First-principles data

| crystal | space group | functional | atomic volume [Å3/atom] |
|---|---|---|---|
| monoclinic Sc2Br4ICl | Cm | LDA | 28.8 |